First-principles data

Q: What does r²SCAN+rVV10 shifted to the HSE06 gap give for C10H4Cl6N2 (C2/c)?
A: The photon energy at which the direct absorption coefficient reaches 1 μm⁻¹ is 4.37 eV, the calculated offset of the absorption onset above the band gap is 0.28 eV, the photon energy at which the direct absorption coefficient reaches 10 μm⁻¹ is 4.49 eV, the direct contribution to the absorption coefficient at 589 nm is 0.00 per μm and the ideal solar cell efficiency η (thickness L = 0.5 μm, direct absorption) is 0.0 %.

Q: What does r²SCAN+rVV10 shifted to the HSE06 gap give for Cs3Ho2TmSe6 (C2/m) (remark: 4f levels left out)?
A: The photon energy at which the direct absorption coefficient reaches 1 μm⁻¹ is 3.37 eV, the calculated offset of the absorption onset above the band gap is 0.80 eV, the photon energy at which the direct absorption coefficient reaches 10 μm⁻¹ is 3.46 eV, the direct contribution to the absorption coefficient at 589 nm is 0.00 per μm and the ideal solar cell efficiency η (thickness L = 0.5 μm, direct absorption) is 1.4 %.

Task: estimate the r²SCAN shifted to the HSE06 gap result for fergusonite DyNbO4 (remark: 4f levels left out).
Answer: photon energy at which the direct absorption coefficient reaches 1 μm⁻¹ 5.39 eV, calculated offset of the absorption onset above the band gap 0.14 eV, photon energy at which the direct absorption coefficient reaches 10 μm⁻¹ 5.68 eV, direct contribution to the absorption coefficient at 589 nm 0.00 per μm and ideal solar cell efficiency η (thickness L = 0.5 μm, direct absorption) 0.0 %

Q: What does r²SCAN+rVV10 shifted to the HSE06 gap give for Rb2PaI4Cl2 (C2/m)?
A: The photon energy at which the direct absorption coefficient reaches 1 μm⁻¹ is 4.47 eV, the calculated offset of the absorption onset above the band gap is 1.25 eV, the photon energy at which the direct absorption coefficient reaches 10 μm⁻¹ is 5.49 eV, the direct contribution to the absorption coefficient at 589 nm is 0.00 per μm and the ideal solar cell efficiency η (thickness L = 0.5 μm, direct absorption) is 0.1 %.